First-principles data

PBE predicts that ordered TaAs0.5P0.5 in P-6m2, hexagonal (+3% strain applied along the [11-20] axis) has a D(E) averaged from about 0.2 eV below to about 0.2 eV above EF of 0.155 states/eV per atom, an E_strained − E_unstrained of 8.769 meV atom⁻¹ and a uniaxial tensile stress (negative in compression) of 5.529 GPa. PET-OMat-S (machine-learned potential) gives K2PdF4 in I4/mmm (-2% biaxial strain in the (001) plane) an E_strained − E_unstrained of 3.745 meV atom⁻¹ and an average in-plane stress (tensile positive) of -1.730 GPa. PBE predicts that a sheet of FeI2 has an electron work function of 4.9 eV. PBE gives O8 Pb1 Si2 Zr1 in Pmmm, orthorhombic (at 7.5 GPa) a longest Pb–neighbour distance in the first coordination sphere of 2.121 Å and a ΔV/V0 of -3.754 %. PBE gives Hf1 Nb1 O8 Zr2 in P-4m2, tetragonal (at 12 GPa) an atomic volume of 11 Å³/atom. PBEsol predicts that Al1 Cu2 In1 O4 in R-3m, rhombohedral (+3% axial strain along [0001] at fixed cross-section) has an E_strained − E_unstrained of 13.05 meV atom⁻¹. CHGNet 0.3.0 (machine-learned potential) predicts that C5 Hf1 N1 Nb3 Ti2 in Cm, monoclinic (+4.5% shear, axes [001] and [010]) has an E_strained − E_unstrained of 7.376 meV atom⁻¹ and a shear stress τ of 4.812 GPa. LDA predicts that hexagonal-diamond Ge in P63/mmc (started as lonsdaleite) has an energy relative to the P63/mmc phase of 6.74 meV atom⁻¹.